DD-PBE0 on HSE06 geometries gives a Si atom occupying a Hf lattice site adjacent to the H interstitial in ordered Hf$_{0.5}$Zr$_{0.5}$O$_{2}$ (Pc) (polar orthorhombic phase, Hf and Zr in alternate (001) planes, charge 0, spin 1/2, about C1 symmetry, nucleus: O with 1 Si at 1.66 Å and 2 Zr at 2.10 to 2.28 Å, 1.66 Å from the atom with the most spin) (remark: this charge is never the stable one) an a$_{iso}$(¹⁷O) of -39.0 MHz, an electron–nuclear dipolar coupling constant T for ¹⁷O (A∥ = A$_{iso}$ + 2T) of -9.12 MHz, an electric quadrupole interaction constant eQV_zz/h of O-17 of -3.34 MHz and a ∫(ρ↑ − ρ↓) dV over the atom's Voronoi cell of 0.054 electrons.
hybrid DFT (HSE06) gives F on O's site next to Ti on Hf's site in HfSiO4 (I41/amd) (charge 0, spin 1/2, about Cs symmetry, nucleus: O with 1 Si at 1.62 Å, 1 Ti at 2.01 Å and 1 Hf at 2.21 Å, 2.01 Å from the atom with the most spin) an a$_{iso}$(¹⁷O) of 6.20 MHz, an electron–nuclear dipolar coupling constant T for ¹⁷O (A∥ = A$_{iso}$ + 2T) of -1.49 MHz, a ∫(ρ↑ − ρ↓) dV over the atom's Voronoi cell of 0.014 electrons, a PAW-sphere s spin population of the atom of -0.001 electrons and a net p-electron spin within the atom's projector augmented-wave sphere of -0.001 electrons.
PBEsol on HSE06 geometries predicts that an Os atom occupying a Zr lattice site in monoclinic ZrO$_{2}$ (P2$_{1}$/c) (charge -3, spin 1/2, about C1 symmetry, nucleus: O with 1 Os at 2.01 Å and 3 Zr at 2.09 to 2.24 Å, 2.01 Å from the atom with the most spin) (remark: this charge is never the stable one) has an a$_{iso}$(¹⁷O) of 1.06 MHz, an electron–nuclear dipolar coupling constant T for ¹⁷O (A∥ = A$_{iso}$ + 2T) of -8.36 MHz and a ∫(ρ↑ − ρ↓) dV over the atom's Voronoi cell of 0.069 electrons.
hybrid DFT (HSE06) predicts that an As atom occupying a Si lattice site adjacent to a Zr atom occupying a Si lattice site in α-quartz SiO$_{2}$ (P3$_{2}$21) (charge 0, spin 1/2, about C1 symmetry, nucleus: O with 1 As at 1.72 Å and 1 Zr at 1.98 Å, 1.72 Å from the atom with the most spin) (remark: this charge is never the stable one) has an a$_{iso}$(¹⁷O) of -5.96 MHz, an electron–nuclear dipolar coupling constant T for ¹⁷O (A∥ = A$_{iso}$ + 2T) of -5.40 MHz, an electric quadrupole interaction constant eQV_zz/h of O-17 of -6.42 MHz, a η of 0.15, a ∫(ρ↑ − ρ↓) dV over the atom's Voronoi cell of 0.026 electrons and a PAW-sphere s spin population of the atom of 0.001 electrons.
hybrid DFT (HSE06) gives a Sn atom occupying a La lattice site in hexagonal La$_{2}$O$_{3}$ (charge -2, spin 1/2, about C1 symmetry, nucleus: O with 4 La at 2.34 to 2.58 Å, 3.46 Å from the atom with the most spin) (remark: this charge is never the stable one) an a$_{iso}$(¹⁷O) of -11.2 MHz, an electron–nuclear dipolar coupling constant T for ¹⁷O (A∥ = A$_{iso}$ + 2T) of -4.38 MHz, an electric quadrupole interaction constant eQV_zz/h of O-17 of -1.10 MHz, a η of 0.18, a ∫(ρ↑ − ρ↓) dV over the atom's Voronoi cell of 0.057 electrons and a PAW-sphere s spin population of the atom of 0.001 electrons.
hybrid DFT (HSE06) gives a Pd atom occupying a Ga lattice site in β-Ga$_{2}$O$_{3}$ (C2/m) (charge -1, spin 1, on the Ga site with 6 O at a mean 2.00 Å, about Cs symmetry, nucleus: O with 2 Ga at 1.80 to 1.89 Å and 1 Pd at 2.16 Å, 2.16 Å from the atom with the most spin, mean of 2 alike) an a$_{iso}$(¹⁷O) of -35.8 MHz, an electron–nuclear dipolar coupling constant T for ¹⁷O (A∥ = A$_{iso}$ + 2T) of -8.97 MHz, an electric quadrupole interaction constant eQV_zz/h of O-17 of 4.47 MHz, a η of 0.87, a ∫(ρ↑ − ρ↓) dV over the atom's Voronoi cell of 0.101 electrons and a PAW-sphere s spin population of the atom of 0.009 electrons.
r²SCAN on HSE06 geometries gives Si on Hf's site next to W on Hf's site in monoclinic HfO2 (P21/c) (charge 0, spin 1, about C1 symmetry, nucleus: O with 1 W at 2.05 Å and 2 Hf at 2.07 to 2.13 Å, 2.05 Å from the atom with the most spin) (remark: in a test radical the isotropic part was over 25% off the all-electron value) an a$_{iso}$(¹⁷O) of -1.29 MHz and an electron–nuclear dipolar coupling constant T for ¹⁷O (A∥ = A$_{iso}$ + 2T) of 1.88 MHz.
DD-PBE0 on HSE06 geometries gives a Ga atom occupying a Mg lattice site adjacent to the H interstitial in MgO (charge +1, spin 1/2, about C4v symmetry, nucleus: O with 5 Mg at 2.11 to 2.20 Å and 1 Ga at 2.12 Å, 2.56 Å from the atom with the most spin, mean of 4 alike) (remark: this charge is never the stable one) an a$_{iso}$(¹⁷O) of -79.2 MHz, an electron–nuclear dipolar coupling constant T for ¹⁷O (A∥ = A$_{iso}$ + 2T) of -12.3 MHz, an electric quadrupole interaction constant eQV_zz/h of O-17 of -1.84 MHz and a ∫(ρ↑ − ρ↓) dV over the atom's Voronoi cell of 0.075 electrons.
r²SCAN on HSE06 geometries predicts that a Cu atom occupying a Zn lattice site adjacent to a Mg atom occupying a Zn lattice site in ZnO (charge 0, spin 1/2, about C1 symmetry, nucleus: O with 3 Zn at 1.96 to 1.97 Å and 1 Cu at 1.99 Å, 1.99 Å from the atom with the most spin) (remark: in a test radical the isotropic part was over 25% off the all-electron value) has an a$_{iso}$(¹⁷O) of -9.57 MHz and an electron–nuclear dipolar coupling constant T for ¹⁷O (A∥ = A$_{iso}$ + 2T) of -7.64 MHz.
hybrid DFT (HSE06) gives a Mg atom occupying an Al lattice site adjacent to an O vacancy defect in theta-Al$_{2}$O$_{3}$ (charge 0, spin 1/2, on the O site with 3 Al at a mean 1.83 Å and the Al site with 6 O at a mean 1.93 Å, about C1 symmetry, nucleus: O with 3 Al at 1.77 to 1.85 Å, 3.42 Å from the atom with the most spin) (remark: this charge is never the stable one) an a$_{iso}$(¹⁷O) of -16.8 MHz, an electron–nuclear dipolar coupling constant T for ¹⁷O (A∥ = A$_{iso}$ + 2T) of -2.78 MHz, an electric quadrupole interaction constant eQV_zz/h of O-17 of 4.27 MHz, a η of 0.36, a ∫(ρ↑ − ρ↓) dV over the atom's Voronoi cell of 0.026 electrons and a PAW-sphere s spin population of the atom of 0.002 electrons.
DD-PBE0 on HSE06 geometries predicts that a F atom occupying an O lattice site adjacent to a Mg atom occupying a Ti lattice site in tetragonal SrTiO$_{3}$ (charge 0, spin 1/2, on the O site with 4 Sr and 2 Ti at a mean 2.49 Å, about C1 symmetry, nucleus: O with 1 Ti at 2.02 Å, 1 Mg at 2.04 Å and 3 Sr at 2.72 to 2.83 Å, with the most spin) (remark: this charge is never the stable one; some of the distortion may be the host's own) has an a$_{iso}$(¹⁷O) of -31.3 MHz, an electron–nuclear dipolar coupling constant T for ¹⁷O (A∥ = A$_{iso}$ + 2T) of -100 MHz, an electric quadrupole interaction constant eQV_zz/h of O-17 of -12.2 MHz and a ∫(ρ↑ − ρ↓) dV over the atom's Voronoi cell of 0.669 electrons.
hybrid DFT (HSE06) predicts that a P atom occupying a Si lattice site adjacent to the H interstitial in ZrSiO$_{4}$ (I4$_{1}$/amd) (charge -1, spin 1/2, about C1 symmetry, nucleus: O with 1 Si at 1.61 Å and 2 Zr at 2.20 to 2.22 Å, 2.22 Å from the atom with the most spin) (remark: this charge is never the stable one) has an a$_{iso}$(¹⁷O) of 5.86 MHz, an electron–nuclear dipolar coupling constant T for ¹⁷O (A∥ = A$_{iso}$ + 2T) of -1.49 MHz, a ∫(ρ↑ − ρ↓) dV over the atom's Voronoi cell of 0.035 electrons and a PAW-sphere s spin population of the atom of -0.001 electrons.